Formula; System; Theory; Remark; Mean length of the bonds involved in the stretch [angstrom]
α-cristobalite SiO2(101) surface with 4.9 single silanol groups per nm²; "band of the Si-O stretch of OH bonded to Si (mixed with the motion of the slab's own bonds; 3 modes per cell) at the reacting site after the step Y-O-H* + HfCl4 → Y-O-HfCl3* + HCl (earlier: YCp3 binds at O-H and loses Cp as CpH, then H2O replaces the grafted group's Cp with OH, releasing CpH (twice)), simulation cell of 1.6 nm²"; GGA-PBEsol; "another conformer than in r2SCAN+rVV10; one OH had gained or lost an atom beforehand, which the equation doesn't show; the product may have lower forms"; 1.637